{"compound": "bare Rh(111)", "system": "ordered monolayer of the phosphonic acid C11H26NO3P (R-PO(OH)2 → RPO3H* + ½ H2, R = 11-aminoundecyl), 3.22 molecules per nm², 1 per cell", "method": "rev-vdW-DF2", "remark": "this kind of calculation missed its lab check; such tilts were far too large", "inclination of the molecular tails to the surface normal [degrees]": 53}
{"compound": "bare β-Ga₂O₃(010)", "system": "ordered monolayer of the carboxylic acid C11H5F17O2 (R-COOH → RCOO* + H*, R = 1H,1H,2H,2H-perfluorodecyl, H* on a surface anion), packing density 1.46 molecules/nm², 1 per supercell", "method": "rev-vdW-DF2", "remark": "this kind of calculation missed its lab check; such tilts were far too large", "inclination of the molecular tails to the surface normal [degrees]": 77}
{"compound": "bare α-Al₂O₃(0001) slab", "system": "ordered monolayer of the phosphonic acid C6H2F5O3P (R-PO(OH)2 → RPO3H* + H*, R = pentafluorophenyl, H* on a surface anion), packing density 2.56 molecules/nm², 1 per supercell", "method": "rev-vdW-DF2", "remark": "this kind of calculation missed its lab check; such tilts were far too large; protons moved, so the layer isn't quite the equation's product; includes a rearrangement of the surface", "inclination of the molecular tails to the surface normal [degrees]": 9}
{"compound": "bare θ-TaN(0001), Ta termination", "system": "ordered monolayer of the amine C8H19N (R-NH2 → RNH2*, R = octyl), packing density 4.48 molecules/nm², 1 per supercell", "method": "rev-vdW-DF2", "remark": "this kind of calculation missed its lab check; such tilts were far too large", "inclination of the molecular tails to the surface normal [degrees]": 35}